LDA gives WPdSi (space group P-62m) a ΔH_f of -0.25 eV per atom.
rev-vdW-DF2 predicts that a two-dimensional structure of rhombohedral GeSb2S2Te2 (space group R3m) (thickness 1 layer) has a ΔH_f of -0.18 eV per atom.
PW91 gives rhombohedral BeGeAs2 (space group R3m) (remark: doubtful: it includes the strain energy of another functional's geometry) a ΔH_f of -0.12 eV per atom.
AM05 predicts that orthorhombic Y3Sc3FeSb2 (space group Amm2) (remark: doubtful: it includes the strain energy of another functional's geometry) has a ΔH_f of -0.60 eV per atom.
PBE gives triclinic H2Zn4AsPO10 (space group P1) (remark: doubtful: it includes the strain energy of another functional's geometry) a ΔH_f of -1.52 eV per atom.
PBEsol gives orthorhombic KNaTe (space group Pnma) (remark: doubtful: it includes the strain energy of another functional's geometry) a ΔH_f of -0.98 eV per atom.
vdW-DF gives tetragonal LaSnPb2 (space group P4/mmm) (remark: doubtful: it includes the strain energy of another functional's geometry) a ΔH_f of -0.39 eV per atom.
LDA predicts that monoclinic Cd2Mg5Zn3Te10 (space group Pm) (remark: doubtful: it includes the strain energy of another functional's geometry) has a ΔH_f of -0.59 eV per atom.